At the r²SCAN+rVV10 level, RbCuScSe3 (rubidium copper scandium selenide) (space group Cmcm, no. 63) shows a wavelength (dip in reflectance) of 650 nm and a reflectance (dip in reflectance) of 12 %. According to r²SCAN+rVV10, Bi3AsSe3 (space group P21/m, no. 11) has a bulk over shear modulus of 1.89, a longitudinal sound speed of 2.60 km/s, a transverse sound speed of 1.45 km/s, a mean sound speed of 1.61 km/s, a Debye temperature of 155 K and a minimum lattice thermal conductivity of 0.32 W/(m K).